{"formula": "bare Mo(110) substrate", "case": "ordered monolayer of the thiol C11H25NS (R-SH → RS* + ½ H2, R = 11-aminoundecyl)", "xc": "BEEF-vdW on rev-vdW-DF2 geometries", "remark": "this kind of calculation missed its lab check", "packing density with the lowest energy per molecule among 3.58, 4.09 and 4.77 [molecules/nm²]": 3.58}
{"formula": "breaking of the Si-Ge bond in a cluster model of SiGe, SiF₃-Ge(SiH₃)₃, on reaction with HF₂⁻ in the aqueous phase", "case": "microsolvated by 3 extra waters, 1 mol/L etchant, associative route", "xc": "ωB97M-V/SMD//B3LYP-D4", "remark": "this method missed its lab check; the change with temperature is unreliable; the vibrations don't confirm a saddle; ωB97M-V's barriers for Ge and SiGe are far above those from measured etch rates", "overall free-energy barrier ΔG‡ (80 °C, largest climb from the reactants or any earlier minimum) [kJ/mol]": 29.6, "log₁₀(k_TST/s⁻¹) per bond (80 °C, [etchant] = 1 M)": 8.5}
{"formula": "gas-phase ion-pair formation e⁻ + MnCp(CO)(PH3) → MnCp(PH3)⁻ (as loosely held pieces) + CO⁺ + e⁻", "xc": "B2GP-PLYP-D3(BJ)//ωB97X-D3(BJ)", "remark": "not checked against measurements; a ground state's spin is unsure; spin-contaminated", "minimum energy thermochemically required for the reaction at 0 K [eV]": 14.21}
{"formula": "the product complex of the gas-phase abstraction Al(CH3CH(CH3)O)(CH3)2 + NH2 → Al(CH3CH(CH2)O)(CH3)2 + NH3", "case": "doublet", "xc": "PW6B95-D3(BJ)//ωB97X-D3(BJ)", "remark": "not checked against measurements", "ΔH(298 K) relative to separated reactants [kJ/mol]": -117.7}
{"formula": "non-crystalline In-Zn oxide of metal composition In:Zn = 5:1", "case": "Zn atom (bonded to 4 O; 2.55 Å from the defect) at interstitial H (charge -1; as a hydroxyl; nearest metals Zn at 2.5 Å, Zn at 2.7 Å, In at 2.8 Å, In at 2.8 Å and In at 2.9 Å)", "xc": "HSE06 on r²SCAN geometries", "remark": "such values missed their lab check; a learned potential made the glass; it may ionize in a larger cell; metals trap two of the electrons, and in HSE06 such forms are almost never as stable as charge +1", "C_Q(⁶⁷Zn) [MHz]": -22.6}
{"formula": "interstitial F in the coincidence interface of NiSi₂(111), terminated by Si, with TiN(111), terminated by N", "case": "1 solute per 0.88 nm², 7:12 surface unit cell match, twist angle 10.9°, TiN strain -2.8% and -2.8%", "xc": "r²SCAN", "remark": "not checked against measurements; an idealized interface, with no sites tried inside the TiN; the fracture surfaces are metastable; the conductor would break within itself first", "free-surface segregation energy from an interstitial site in bulk NiSi₂ (negative if bound), solute on the TiN fracture surface [eV]": -3.81}
{"formula": "clean (010) surface of β-Ga₂O₃", "case": "surface Ga atom (bonded to 3 O, and to O of the adsorbate; 0.2 Å below the adsorbate-free surface's top heavy atom) beside intact adsorbed hexafluoroacetylacetone (enol), coverage = 0.73/nm2", "xc": "r²SCAN+rVV10", "remark": "the surface is metastable, as it has a lower form; at best metastable, as a reacted form is lower; a bond of the surface opens", "Ga-O bond length (min) [angstrom]": 1.75, "length of the longest gallium–oxygen bond [angstrom]": 1.87, "bond length between surface Ga and adsorbate O [angstrom]": 2.02}
{"formula": "GaAs:Hg (F-43m, [Hg] = 1.4×10²¹ cm⁻³, 6.25% of the Ga sublattice)", "case": "neutral dopants in a periodic supercell, undoped r2SCAN lattice parameters, without SOC", "xc": "r²SCAN", "remark": "not checked against measurements", "VBM energy of the doped crystal relative to the pristine VBM, after alignment at the host cores [eV]": 0.228, "valence-band-edge spectral weight after doping [%]": 87, "percentage contribution of mercury to the valence band maximum (VBM) [%]": 6.3, "change in CBM energy due to doping, with the host atom cores as reference [eV]": 0.089, "fraction of spectral weight preserved at the conduction band edge [%]": 97, "mercury character of the conduction band edge [%]": 1.6}